{"formula": "WSi2", "sg": "I4/mmm", "case": "freestanding 1.78-nm-thick (101)-oriented thin film, [1-1-1] transport at 300 K, 18 atomic layers, two Si-terminated surfaces with an as-cut outer Si–W interlayer distance of 0.99 Å", "xc": "PBEsol + non-self-consistent spin-orbit coupling on rescaled r2SCAN geometries", "remark": "not checked against measurements", "ballistic-limit G/W (chemical potential shift Δμ = -0.2 eV) [G₀/nm]": 8.42, "ballistic-limit G/W (chemical potential shift Δμ = -0.1 eV) [G₀/nm]": 8.05, "ballistic-limit G/W (chemical potential shift Δμ = +0.1 eV) [G₀/nm]": 6.31, "ballistic-limit G/W (chemical potential shift Δμ = +0.2 eV) [G₀/nm]": 4.97}
{"formula": "Nb", "sg": "Im-3m", "case": "free-standing 0.66 nm thick (100) film, 4 atomic layers, 300 K, current along [011]", "xc": "PBEsol on rescaled r2SCAN geometries", "remark": "not checked against measurements; functionals differ widely on its moments", "ballistic-limit G/W (chemical potential shift Δμ = -0.2 eV) [G₀/nm]": 9.49, "ballistic-limit G/W (chemical potential shift Δμ = -0.1 eV) [G₀/nm]": 10.5, "ballistic-limit G/W (chemical potential shift Δμ = +0.1 eV) [G₀/nm]": 10.8, "ballistic-limit G/W (chemical potential shift Δμ = +0.2 eV) [G₀/nm]": 10.6}
{"formula": "Rh", "sg": "Fm-3m", "case": "freestanding 1.14-nm-thick (100)-oriented thin film, slab of 6 atomic layers, ordered N adlayer (6.9 atoms/nm²) on the top surface, 300 K, transport along [011]", "xc": "RPBE on rescaled r2SCAN geometries", "remark": "not checked against measurements", "ballistic-limit G/W (chemical potential shift Δμ = -0.2 eV) [G₀/nm]": 18.9, "ballistic-limit G/W (chemical potential shift Δμ = -0.1 eV) [G₀/nm]": 19.0, "ballistic-limit G/W (chemical potential shift Δμ = +0.1 eV) [G₀/nm]": 19.8, "ballistic-limit G/W (chemical potential shift Δμ = +0.2 eV) [G₀/nm]": 18.8}
{"formula": "Au", "sg": "Fm-3m", "case": "freestanding 3.1-nm-thick (111)-oriented thin film, 13 ML, T = 300 K, I ∥ [1-21]", "xc": "r2SCAN", "remark": "not checked against measurements", "ballistic-limit G/W (chemical potential shift Δμ = -0.2 eV) [G₀/nm]": 32.4, "ballistic-limit G/W (chemical potential shift Δμ = -0.1 eV) [G₀/nm]": 32.8, "ballistic-limit G/W (chemical potential shift Δμ = +0.1 eV) [G₀/nm]": 33.6, "ballistic-limit G/W (chemical potential shift Δμ = +0.2 eV) [G₀/nm]": 34.0}
{"formula": "NiSi2", "sg": "Fm-3m", "case": "freestanding 0.38-nm-thick (110)-oriented thin film, 2 ML, T = 300 K, I ∥ [001]", "xc": "PBEsol on rescaled r2SCAN geometries", "remark": "not checked against measurements", "conductance per unit width in the ballistic limit [G₀/nm]": 3.48, "ballistic Landauer conductance per cross-sectional area G/A [×10¹⁵ S/m²]": 0.708, "ballistic conductance per unit area relative to bulk": 1.28, "conductivity relative to bulk at the same constant relaxation time": 1.16}
{"formula": "Cu", "sg": "Fm-3m", "case": "free-standing 0.72 nm thick (100) film, 4 atomic layers, with 7.8 O atoms/nm² adsorbed in an ordered layer on the top face, 300 K, current along [011]", "xc": "RPBE on rescaled r2SCAN geometries", "remark": "not checked against measurements", "conductance per unit width in the ballistic limit [G₀/nm]": 7.42, "ballistic Landauer conductance per cross-sectional area G/A [×10¹⁵ S/m²]": 0.783, "ballistic conductance per unit area relative to bulk": 0.700, "conductivity relative to bulk at the same constant relaxation time": 0.545, "fraction of the adsorbate-free film's ballistic conductance along the same lattice direction": 0.694}
{"formula": "CoSi2", "sg": "Fm-3m", "case": "freestanding 0.71-nm-thick (100)-oriented thin film, thickness 5 atomic layers, two Si-terminated surfaces, plus an ordered top-side O adlayer, areal density 7.1 at./nm², T = 300 K, I ∥ [001]", "xc": "PBEsol on rescaled r2SCAN geometries", "remark": "not checked against measurements", "ballistic-limit G/W (chemical potential shift Δμ = -0.2 eV) [G₀/nm]": 6.38, "ballistic-limit G/W (chemical potential shift Δμ = -0.1 eV) [G₀/nm]": 6.34, "ballistic-limit G/W (chemical potential shift Δμ = +0.1 eV) [G₀/nm]": 5.82, "ballistic-limit G/W (chemical potential shift Δμ = +0.2 eV) [G₀/nm]": 5.76}
{"formula": "AlNi", "sg": "Pm-3m", "case": "freestanding 1.21-nm-thick (110)-oriented thin film, slab of 6 atomic layers, ordered Cl adlayer (8.6 atoms/nm²) on the top surface, 300 K, transport along [001]", "xc": "r2SCAN", "remark": "not checked against measurements; the adsorbed atoms are so close that they probably repel and overlap", "ballistic-limit G/W (chemical potential shift Δμ = -0.2 eV) [G₀/nm]": 13.5, "ballistic-limit G/W (chemical potential shift Δμ = -0.1 eV) [G₀/nm]": 14.2, "ballistic-limit G/W (chemical potential shift Δμ = +0.1 eV) [G₀/nm]": 13.9, "ballistic-limit G/W (chemical potential shift Δμ = +0.2 eV) [G₀/nm]": 13.4}
{"formula": "RhAl", "sg": "Pm-3m", "case": "free-standing 1.05 nm thick (110) film, 5 atomic layers, with 8 F atoms/nm² adsorbed in an ordered layer on the top face, 300 K, current along [1-10]", "xc": "PBEsol on rescaled r2SCAN geometries", "remark": "not checked against measurements", "conductance per unit width in the ballistic limit [G₀/nm]": 5.06, "ballistic Landauer conductance per cross-sectional area G/A [×10¹⁵ S/m²]": 0.373, "ballistic conductance per unit area relative to bulk": 0.883, "conductivity relative to bulk at the same constant relaxation time": 0.575, "fraction of the adsorbate-free film's ballistic conductance along the same lattice direction": 0.960}
{"formula": "AlRu", "sg": "Pm-3m", "case": "freestanding 2.95-nm-thick (110)-oriented thin film, slab of 14 atomic layers, ordered H adlayer (7.9 atoms/nm²) on the top surface, 300 K, transport along [1-10]", "xc": "RPBE on rescaled r2SCAN geometries", "remark": "not checked against measurements; a slightly lower magnetic state may exist", "ballistic-limit G/W (chemical potential shift Δμ = -0.2 eV) [G₀/nm]": 36.4, "ballistic-limit G/W (chemical potential shift Δμ = -0.1 eV) [G₀/nm]": 34.4, "ballistic-limit G/W (chemical potential shift Δμ = +0.1 eV) [G₀/nm]": 29.5, "ballistic-limit G/W (chemical potential shift Δμ = +0.2 eV) [G₀/nm]": 26.2}
{"formula": "MoP", "sg": "P-6m2", "case": "freestanding 1.43-nm-thick (0001)-oriented thin film, conduction along [11-20] at 300 K, 9 layers of atoms, each face ending in molybdenum", "xc": "PBEsol + non-self-consistent spin-orbit coupling on rescaled r2SCAN geometries", "remark": "not checked against measurements", "ballistic-limit G/W (chemical potential shift Δμ = -0.2 eV) [G₀/nm]": 13.6, "ballistic-limit G/W (chemical potential shift Δμ = -0.1 eV) [G₀/nm]": 12.5, "ballistic-limit G/W (chemical potential shift Δμ = +0.1 eV) [G₀/nm]": 10.6, "ballistic-limit G/W (chemical potential shift Δμ = +0.2 eV) [G₀/nm]": 11.0}
{"formula": "W", "sg": "Im-3m", "case": "freestanding 0.67-nm-thick (110)-oriented thin film, slab of 3 atomic layers, ordered F adlayer (7 atoms/nm²) on the top surface, 300 K, transport along [001]", "xc": "PBEsol on rescaled r2SCAN geometries", "remark": "not checked against measurements", "ballistic-limit G/W (chemical potential shift Δμ = -0.2 eV) [G₀/nm]": 11.3, "ballistic-limit G/W (chemical potential shift Δμ = -0.1 eV) [G₀/nm]": 9.58, "ballistic-limit G/W (chemical potential shift Δμ = +0.1 eV) [G₀/nm]": 8.94, "ballistic-limit G/W (chemical potential shift Δμ = +0.2 eV) [G₀/nm]": 9.48}
{"formula": "Mo", "sg": "Im-3m", "case": "freestanding 0.73-nm-thick (111)-oriented thin film, slab of 8 atomic layers, ordered H adlayer (5.8 atoms/nm²) on the top surface, 300 K, transport along [1-21]", "xc": "PBEsol on rescaled r2SCAN geometries", "remark": "not checked against measurements", "conductance per unit width in the ballistic limit [G₀/nm]": 4.88, "ballistic Landauer conductance per cross-sectional area G/A [×10¹⁵ S/m²]": 0.524, "ballistic conductance per unit area relative to bulk": 0.410, "conductivity relative to bulk at the same constant relaxation time": 0.129, "fraction of the adsorbate-free film's ballistic conductance along the same lattice direction": 0.685}
{"formula": "Co", "sg": "P63/mmc", "case": "free-standing 0.74 nm thick (11-20) film, 6 atomic layers, 300 K, current along [1-100]", "xc": "PBEsol", "remark": "not checked against measurements", "conductance per unit width in the ballistic limit [G₀/nm]": 7.77, "ballistic Landauer conductance per cross-sectional area G/A [×10¹⁵ S/m²]": 0.818, "ballistic conductance per unit area relative to bulk": 0.752, "conductivity relative to bulk at the same constant relaxation time": 0.847, "majority-spin ballistic conductance fraction G_maj/(G_maj + G_min) [%]": 58}
{"formula": "Os", "sg": "P63/mmc", "case": "free-standing 0.65 nm thick (0001) film, 3 atomic layers, 300 K, current along [1-100]", "xc": "PBEsol on rescaled r2SCAN geometries", "remark": "not checked against measurements", "ballistic-limit G/W (chemical potential shift Δμ = -0.2 eV) [G₀/nm]": 10.2, "ballistic-limit G/W (chemical potential shift Δμ = -0.1 eV) [G₀/nm]": 11.8, "ballistic-limit G/W (chemical potential shift Δμ = +0.1 eV) [G₀/nm]": 12.4, "ballistic-limit G/W (chemical potential shift Δμ = +0.2 eV) [G₀/nm]": 12.6}
{"formula": "WC", "sg": "P-6m2", "case": "freestanding 0.51-nm-thick (10-10)-oriented thin film, C-terminated upper face, dissimilar lower face, 4 atomic layers, I ∥ [0001] at 300 K", "xc": "PBEsol + non-self-consistent spin-orbit coupling on rescaled r2SCAN geometries", "remark": "not checked against measurements; functionals differ widely on its moments; run without spin, though it may be magnetic", "conductance per unit width in the ballistic limit [G₀/nm]": 7.63, "ballistic Landauer conductance per cross-sectional area G/A [×10¹⁵ S/m²]": 1.18, "ballistic conductance per unit area relative to bulk": 4.92, "conductivity relative to bulk at the same constant relaxation time": 2.98}